Calculated properties

HSE06 on r2SCAN geometries gives an O atom (bonded to 2 In and 2 Zn; 2.90 Å from the defect) (the higher in coupling of 2 such) at an O vacancy holding two H (charge 0; as two H on metals; the missing O was bonded to 4 In; nearest metals In at 2.1 Å, In at 2.1 Å, In at 2.3 Å, In at 2.5 Å and In at 3.5 Å) in amorphous In-Zn-O with In:Zn = 1:1 (remark: such values missed their lab check; a learned potential made the glass; includes a lasting rearrangement of the glass; the sign means little, as η is near 1) a quadrupole coupling C_Q of ¹⁷O of 3.65 MHz.